Calculated properties

formula	symmetry	case	method	result
SnSi9	I-4m2	+1% uniaxial strain along [001]	PBE0	calculated smallest valence-to-conduction band gap at the same k-point 1.547 eV
C15 CaPd$_2$	-	at 1.5 GPa	PBE	average DOS within approximately ±0.2 eV of the Fermi level 0.571 states/eV per atom